{"formula": "gas-phase reaction AlH2(N(CH3)2) → AlH3 + CH3NCH2", "xc": "r2SCAN-D4//PBE0-D3(BJ)", "remark": "the same calculation in ωB97M-V missed its lab check on main-group barriers; the saddle lies below the separated products", "activation enthalpy at 298 K (one step) [kJ mol⁻¹]": 143.7}
{"formula": "adlayer of Me-amd on Sc/Si-terminated ScSi(010) (axes c < a < b)", "case": "1.6 nm² cell, Me-amd: N,N'-dimethylacetamidinate", "xc": "optB88-vdW//rev-vdW-DF2", "remark": "not checked against measurements", "ΔE_f per adsorbate at θ = 0.6 nm⁻² (ref. CH4(g), NH3(g), H2(g)) [eV]": 1.77, "ΔE_f per adsorbate at θ = 1.3 nm⁻² (ref. CH4(g), NH3(g), H2(g)) [eV]": 1.72, "ΔE_f per adsorbate at θ = 1.9 nm⁻² (ref. CH4(g), NH3(g), H2(g)) [eV]": 1.65, "ΔE_f per adsorbate at θ = 2.5 nm⁻² (ref. CH4(g), NH3(g), H2(g)) [eV]": 1.66, "ΔE_f per adsorbate at θ = 3.1 nm⁻² (ref. CH4(g), NH3(g), H2(g)) [eV]": 1.65, "ΔE_f per adsorbate at θ = 3.8 nm⁻² (ref. CH4(g), NH3(g), H2(g)) [eV]": 1.97}
{"formula": "InGaZnO4", "sg": "P2/m", "case": "vacancy of Zn, with its cations ordered, net spin 0 μB at charge 0 and 1 μB at charge -1, in a metastable form at charge 0", "xc": "DD-r2SCAN", "remark": "one charge is never the lowest (negative U); may be a broken-symmetry spin state; such values missed their lab check", "vertical emission energy for radiative electron capture at charge state 0 [eV]": 1.46, "Franck-Condon photoionization energy for electron release from charge -1 [eV]": 3.71, "vertical transition energy for radiative hole capture, initial charge state -1 [eV]": 0.37, "vertical photoionisation energy for hole release from charge state 0 [eV]": 2.63}
{"formula": "(0001)-oriented graphite", "case": "one impact of a neutral 36 eV Ar atom, incident along the normal, aimed at a point 0.1 Å from the highest C atom, on a line that passes 0.10 Å from C at the top and 1.36 Å from C at the top, slab at 0 K, depths below the host's highest atom, negative above it", "xc": "r2SCAN molecular dynamics", "remark": "one trajectory, not a mean", "ΔE_pot at 64.4 fs [eV]": 18.21, "ΔE_pot at 77.8 fs [eV]": 15.82, "ΔE_pot at 88.6 fs [eV]": 13.42, "ΔE_pot at 99.2 fs [eV]": 17.08, "ΔE_pot at 139.9 fs [eV]": 12.10}
{"formula": "thermal ALD of TiSi2 on Si-terminated C54-TiSi2(111) from Ti(CH3)2Cp2, then SiCl4, then H2", "case": "doses: 10 Pa for 2 s then 100 Pa for 10 s then 100 Pa for 10 s, with 5 s purges", "xc": "a mean-field microkinetic model on optB88-vdW//rev-vdW-DF2 (worse than guessing on published processes)", "remark": "this model missed its lab check; the model has no sink for the precursor's carbon, so any that stays limits growth; saturation is unsure, as dense layers rebuild the surface; no growth of TiSi2, with solid SiC favoured; that may be false, as this functional puts deposition too far uphill", "net number of Si atoms deposited per unit area per cycle at 200 °C [atoms/nm²]": 0.00, "net number of Ti atoms deposited per unit area per cycle at 200 °C [atoms/nm²]": 0.00, "net number of Si atoms deposited per unit area per cycle at 400 °C [atoms/nm²]": 0.00, "net number of Ti atoms deposited per unit area per cycle at 400 °C [atoms/nm²]": 0.00}
{"formula": "hydroxylated rutile SnO2(110), with 4.7 terminal OH and 4.7 bridging OH per nm², after adsorbing 1.6 HCl per nm²", "case": "periodic surface cell, 1.29 nm² in area", "xc": "r2SCAN+rVV10", "remark": "sensitive to the slab's thickness", "surface-modification-induced change in vacuum level relative to the electrostatic potential at the slab center [eV]": 0.13}
{"formula": "H-covered Si(001)-(2×1) with unrebonded SB step edges, apart from the reacting sites", "case": "reaction SiH2CH3* + H* → SiH2* + CH4(g) (elimination from an adsorbed fragment; the group's CH3 leaves with the other site's H) at two neighbouring atoms of a step's edge (Si-SiH2CH3 and Si-H), slab model with a 4.73 nm² lateral cell", "xc": "r2SCAN+rVV10", "remark": "not checked against measurements", "activation energy [eV]": 2.93}
{"formula": "the reaction CHCHCHCHC* + O* → CCHCHCHC* + OH* on Ru(0001)", "xc": "optB88-vdW//rev-vdW-DF2", "remark": "the same calculation in rev-vdW-DF2 missed its lab check", "transition-state energy relative to the separately adsorbed reactants [eV]": 1.44}
{"formula": "Cl at the Σ9 (111)/(-1-15)[1-10] asymmetric tilt grain boundary in fcc Cu", "case": "one solute atom per 1.00 nm²", "xc": "r2SCAN", "remark": "this method missed its lab check", "E_seg at the most favorable segregation site, relative to a substitutional site in bulk Cu (negative if bound) [eV]": -0.75}
{"formula": "ZrO2 (Pca2₁) doped with Ce at 6.25% of the cation sublattice", "case": "Zr30Ce2O64 SQS (one configuration), (111) film strained biaxially by +2%, collective polarization reversal, anions crossing the cation planes, Pbcm-mediated", "xc": "r2SCAN+rVV10", "remark": "not checked against measurements", "polarisation switching barrier [meV per formula unit]": 146.2, "relative energy of the reversed state (initial state = 0, dopants not redistributed) [meV per formula unit]": -5.5, "½ΔP on switching, c-axis component [μC cm⁻²]": 72.5, "projection of the spontaneous electric polarisation onto the film normal [μC cm⁻²]": 41.3}
{"formula": "non-crystalline Ga-Zn oxide of metal composition Ga:Zn = 1:1", "case": "Ga atom (neighbours O at 1.79, 1.85 and 1.87 Å; nearest metal Ga at 2.60 Å; 1.61 Å from the defect) with the most spin in its sphere at an O vacancy (charge +1; the missing O was bonded to 3 Ga; nearest metals Ga at 1.6 Å, Ga at 1.9 Å, Ga at 2.7 Å, Zn at 3.2 Å and Zn at 3.2 Å)", "xc": "r2SCAN", "remark": "a learned potential made the glass; this form is never the stable one in HSE06", "s-orbital spin population in the atom's PAW sphere [electrons]": 0.051, "p-orbital spin population in the atom's PAW sphere [electrons]": 0.094, "atomic d spin population ρ_d within the PAW radius [electrons]": 0.018}
{"formula": "orthorhombic GaPd2Y", "sg": "Pnma", "case": "r2SCAN-relaxed structure, c < b < a", "xc": "LAK", "ballistic-limit conductance per cross-sectional area, current crossing the (111) plane [×10¹⁵ S/m²]": 0.443}
{"formula": "non-crystalline Ga-Zn oxide of metal composition Ga:Zn = 2:1", "case": "O atom (bonded to 2 Ga and 1 Zn; 3.60 Å from the defect) at interstitial H (charge -1; as a hydroxyl; nearest metals Ga at 2.5 Å, Ga at 2.5 Å, Zn at 2.9 Å, Ga at 3.0 Å and Ga at 3.2 Å)", "xc": "HSE06 on r2SCAN geometries", "remark": "such values missed their lab check; a learned potential made the glass; metals trap two of the electrons, and in HSE06 such forms are almost never as stable as charge +1; includes a lasting rearrangement of the glass", "¹⁷O quadrupole coupling constant (C_Q) [MHz]": 4.79}
{"formula": "Pt substituting for one Si atom at a depth of 2.5 Å in Ni/Si-terminated NiSi(111)", "case": "b < a < c setting", "xc": "BEEF-vdW on rescaled rev-vdW-DF2 geometries", "remark": "the same calculation in rev-vdW-DF2 missed its lab check on pure metals", "formation energy of substitutional Pt on the Si site (referenced to the elemental solids) [eV]": 0.89, "energy change on moving the impurity to this site from an equivalent site 4.9 Å below the surface [eV]": -0.33}
{"formula": "a-SiO2 with OH:Si = 1:6 (Si36O75H6 cell)", "case": "one He atom, most stable location in one simulation box, center-to-nearest-atom distance in undisturbed glass: 3.04 Å, shortest contact: He···O 3.05 Å", "xc": "rev-vdW-DF2 on r2SCAN+rVV10 geometries", "remark": "not checked against measurements; the glass is a bond-switching model", "solution energy E_sol (gas-phase reference, negative = bound) [eV]": -0.06}
{"formula": "reaction Ir(MeCp)(chd)* → Ir(cyclo[C(CH2)CHCHCHCH])(chd)* + H* on Ir(111) precovered with 7.4 O per nm²", "case": "1.61 nm² cell, chd: 1,3-cyclohexadiene", "xc": "harmonic transition-state theory on rev-vdW-DF2", "remark": "this method missed its lab check on clean surfaces' barriers; the barrier may be too high, as the path starts above the reactants' lowest state; any barrier to entering the layer is left out; may be too fast, as any rise to the separated fragments isn't counted", "log10(reaction probability per collision from the gas) at 300 °C, site blocking by the layer ignored": -5.2}
{"formula": "amorphous SiO2 with 4.1×10¹⁴ OH/cm²", "case": "reaction O-H* + Si(OMe)4 → O-Si(OMe)3* + MeOH (first ligand exchange), slab model with a 1.45 nm² lateral cell", "xc": "r2SCAN+rVV10", "remark": "one patch of a glass that a learned potential made", "lower bound on ν‡ (imaginary mode, absolute value) [cm⁻¹]": 906}
{"formula": "gas-phase reaction Mo(MeCp)(CO)(NO) + B(OH)(OSiH3)2 → MoH(OB(OSiH3)2)(MeCp)(CO)(NO)", "case": "second reactant: a molecular model of boron's hydroxyl; surface modeled: silica", "xc": "transition-state theory with Eckart tunneling on ωB97M-V//ωB97X-D3(BJ)", "remark": "not checked against measurements", "base-10 logarithm of the high-pressure-limit probability of reaction per collision at 100 °C": -6.0, "base-10 logarithm of the high-pressure-limit probability of reaction per collision at 200 °C": -6.2, "base-10 logarithm of the high-pressure-limit probability of reaction per collision at 300 °C": -6.3, "base-10 logarithm of the high-pressure-limit probability of reaction per collision at 400 °C": -6.4}
{"formula": "single K atom on S-deficient freestanding monolayer 1T-ZrS2, with a closest pair of S atoms removed from the top and bottom surfaces", "xc": "HSE06+rVV10 on r2SCAN+rVV10 geometries", "remark": "the same calculation in r2SCAN+rVV10 missed its lab check; includes a lasting relaxation of the sheet; the empty opening is metastable", "maximum binding energy over all sites, relative to the free atom (positive = bound) [eV]": 2.72, "energy at the penetration transition state, referenced to the free atom [eV]": -0.57, "energy relative to an adatom on the pristine sheet at its deepest site [eV]": 0.12, "energy difference between the penetration transition state and an adatom on the pristine sheet, positive if the transition state is higher [eV]": 2.27}
{"formula": "N on O's site in amorphous In-Ga-Zn oxide (In:Ga:Zn = 1:1:2)", "case": "at an O site originally bonded to Ga at 1.79 Å, Ga at 1.85 Å, Zn at 1.94 Å, Fermi level at the conduction band minimum, against ½N2 and ½O2", "xc": "r2SCAN", "remark": "a learned potential made the glass; not checked against measurements, and a related check on crystals missed; a single hole may be bound too weakly; one site in one model", "E_form, charge state 0 [eV]": 4.56}
{"formula": "zinc-blende SiC (3C, F-43m) containing 7.6×10²⁰ P atoms/cm³ in place of 1.56% of the C atoms", "case": "neutral dopants on a regular lattice, r2SCAN cell of the dopant-free crystal, SOC off", "xc": "r2SCAN", "remark": "not checked against measurements", "ratio of doped to pristine band group velocity at the Fermi level, with supercell folding corrected for": 1, "retained spectral weight (unfolded band, Fermi surface) [%]": 95, "P contribution to the band at the Fermi level [%]": 1.9, "contribution of the replaced host atom to the band at the Fermi surface before doping [%]": 0.4}
{"formula": "wurtzite Al0.67Sc0.33N with O on 6.25% of the anion sites and compensating vacancies on 2.08% of the cation sites", "case": "stress-free, one quasi-random Al31Sc16N45O3 cell", "xc": "r2SCAN+rVV10", "remark": "not checked against measurements", "lattice parameter a [Å]": 3.263, "unit-cell dimension along the c axis [Å]": 4.998}
{"formula": "Ge-doped tetragonal Hf0.5Zr0.5O2 (P42/nmc) with 6.25% of the cation sites substituted", "case": "coherent with the (001) plane of the polar phase at +2% biaxial strain, in its own most stable orientation, one SQS supercell (Hf15Zr15Ge2O64)", "xc": "r2SCAN", "remark": "not checked against measurements; the tetragonal cell is distorted, and is tetragonal only on average", "shortest edge length of the pseudo-cubic unit cell [Å]": 5.055, "intermediate pseudocubic lattice constant [Å]": 5.129, "largest of the three pseudocubic cell lengths [Å]": 5.408}
{"formula": "CaHfO3 in its perovskite form", "case": "coherently strained (111) film, biaxial ε_∥ = 0%, P21/c symmetry, referred to pseudocubic axes with c ≥ b ≥ a", "xc": "r2SCAN+rVV10", "remark": "not checked against measurements", "lattice parameter a [Å]": 3.958, "b-axis length [Å]": 3.999, "length of lattice vector c [Å]": 3.999, "cell volume per formula unit [Å3]": 63.30, "average cation–anion–cation bond angle between linked octahedra [degrees]": 146.5, "maximum deviation of the cell angles from 90° [degrees]": 0.7}